Calculated properties

LAK on r²SCAN geometries run on low-density a-InGaZnO4 (ρ = 4.75 g/cm³), Zn atom (bonded to 4 O; 2.86 Å from the defect) at an O vacancy (charge +2; the missing O was bonded to 1 Ga and 2 Zn; nearest metals Ga at 2.5 Å, Zn at 2.8 Å, Zn at 2.9 Å, In at 3.0 Å and Ga at 3.7 Å) (remark: such values missed their lab check; a learned potential made the glass) finished: ⁶⁷Zn quadrupolar coupling constant C_Q = 27.5 MHz